Task: estimate the ωB97M-V/SMD//B3LYP-D4 result for the splitting of the SiH₂-Si bond by HF at a (100)-type edge atom of a water-solvated ten-atom silicon cage with dangling bonds saturated by hydrogen (3 further explicit waters, etchant at 1 mol/L, direct path with no adduct) (remark: this method missed its lab check; the change with temperature is unreliable).
Answer: ΔG‡ at 80 °C (maximum rise in G from the reactants or any prior minimum) 117.7 kJ mol⁻¹ and log10(k_Eyring/s⁻¹) per bond at 80 °C with 1 mol/L etchant -4.5

Q: What does ωB97M-V/SMD//B3LYP-D4 give for Si-O scission by HF with H₃PO₄ (aqueous, SiO₂ modeled as the cluster Si(OSiH₃)(OH)₂-OSiH₃) (3 further explicit waters, etchant at 1 mol/L, its parts already together, associative path) (remark: this method missed its lab check; the change with temperature is unreliable)?
A: The ΔG‡ at 80 °C (maximum rise in G from the reactants or any prior minimum) is 73.0 kJ mol⁻¹, the common logarithm of the transition-state theory (TST) rate per bond per second with 1 molar pre-associated etchant at 80 °C is 2.1, the ΔG‡ at 160 °C (maximum rise in G from the reactants or any prior minimum) is 91.0 kJ mol⁻¹ and the common logarithm of the transition-state theory (TST) rate per bond per second with 1 molar pre-associated etchant at 160 °C is 2.0.

Q: What does ωB97M-V/SMD//B3LYP-D4 give for aqueous Si-O bond rupture in the Si(NH₂)(OH)₂-OSiH₃ cluster model of Si oxynitride with H₃PO₄ as the etching species (3 further explicit waters, etchant at 1 mol/L, associative path) (remark: this method missed its lab check; the change with temperature is unreliable; probably overstates the barrier, as another protonated group would leave first)?
A: The ΔG‡ at 80 °C (maximum rise in G from the reactants or any prior minimum) is 67.6 kJ mol⁻¹, the log10(k_Eyring/s⁻¹) per bond at 80 °C with 1 mol/L etchant is 2.9, the ΔG‡ at 160 °C (maximum rise in G from the reactants or any prior minimum) is 68.0 kJ mol⁻¹ and the log10(k_Eyring/s⁻¹) per bond at 160 °C with 1 mol/L etchant is 4.8.

Task: estimate the ωB97M-V/SMD//B3LYP-D4 result for the aqueous cleavage of the Ge-Si bond of Ge(SiH3)(OH)2-SiH3 (a cluster model of SiGe) by HF2⁻ (no further explicit waters, etchant at 1 mol/L, associative path) (remark: this method missed its lab check; the change with temperature is unreliable; with so few waters the separated reactants lie too high, so the etchant seems too reactive; ωB97M-V's barriers for Ge and SiGe are far above those from measured etch rates).
Answer: ΔG‡ at 80 °C (maximum rise in G from the reactants or any prior minimum) 122.6 kJ mol⁻¹ and log10(k_Eyring/s⁻¹) per bond at 80 °C with 1 mol/L etchant -5.3

Task: estimate the ωB97M-V/SMD//B3LYP-D4 result for the aqueous cleavage of the As-O bond of As(OH)2-OAs(OH)2 (a cluster model of the native oxide of a III-V compound of As) by HF2⁻ (3 further explicit waters, etchant at 1 mol/L, direct path with no adduct) (remark: this method missed its lab check; the change with temperature is unreliable).
Answer: ΔG‡ at 80 °C (maximum rise in G from the reactants or any prior minimum) 69.1 kJ mol⁻¹ and log10(k_Eyring/s⁻¹) per bond at 80 °C with 1 mol/L etchant 2.6

Task: estimate the ωB97M-V/SMD//B3LYP-D4 result for aqueous-phase B–O bond scission by H2O, assisted by H₂SO₄, in the B(OH)₂–OSi(OH)₃ cluster model of borosilicate glass (3 further explicit waters, etchant at 1 mol/L, its parts already together, associative path) (remark: this method missed its lab check; the change with temperature is unreliable).
Answer: ΔG‡ at 80 °C (maximum rise in G from the reactants or any prior minimum) 69.7 kJ mol⁻¹, common logarithm of the transition-state theory (TST) rate per bond per second with 1 molar pre-associated etchant at 80 °C 2.6, ΔG‡ at 160 °C (maximum rise in G from the reactants or any prior minimum) 87.2 kJ mol⁻¹ and common logarithm of the transition-state theory (TST) rate per bond per second with 1 molar pre-associated etchant at 160 °C 2.4

Q: What does ωB97M-V/SMD//B3LYP-D4 give for the aqueous cleavage of the Si-O bond of Si(CH3)(OH)2-OSiH3 (a cluster model of a low-k organosilicate) by water (helped by NH3) (3 further explicit waters, etchant at 1 mol/L, associative path) (remark: this method missed its lab check; the change with temperature is unreliable)?
A: The ΔG‡ at 80 °C (maximum rise in G from the reactants or any prior minimum) is 81.4 kJ mol⁻¹ and the log10(k_Eyring/s⁻¹) per bond at 80 °C with 1 mol/L etchant is 0.8.

Q: What does ωB97M-V/SMD//B3LYP-D4 give for HF attack on cluster-modeled low-k organosilicate (Si(OH)₃-CH₃) in water with Si-C bond rupture (3 further explicit waters, etchant at 1 mol/L, associative path) (remark: this method missed its lab check; the change with temperature is unreliable)?
A: The ΔG‡ at 80 °C (maximum rise in G from the reactants or any prior minimum) is 171.4 kJ mol⁻¹ and the log10(k_Eyring/s⁻¹) per bond at 80 °C with 1 mol/L etchant is -12.5.

Q: What does ωB97M-V/SMD//B3LYP-D4 give for the aqueous cleavage of the B-N bond of B(OH)2-NHBH2 (a cluster model of boron nitride) by HF2⁻ (3 further explicit waters, etchant at 1 mol/L, associative path) (remark: this method missed its lab check; the change with temperature is unreliable)?
A: The ΔG‡ at 80 °C (maximum rise in G from the reactants or any prior minimum) is 74.7 kJ mol⁻¹ and the log10(k_Eyring/s⁻¹) per bond at 80 °C with 1 mol/L etchant is 1.8.